DFT results

gaseous PtMe3(NH2), name: amidotrimethylplatinum by ωB97M-V//ωB97X-D3(BJ) → weight of C-centered 2p orbitals in the relaxed anion's excess-electron orbital 53 %, weight of Pt-centered 5d orbitals in the relaxed anion's excess-electron orbital 23 %, weight of N-centered 2p orbitals in the relaxed anion's excess-electron orbital 11 %, weight of C-centered 2s orbitals in the relaxed anion's excess-electron orbital 6 %, root-mean-square orbital radius r_rms of the excess electron (relaxed anion) 2.0 angstrom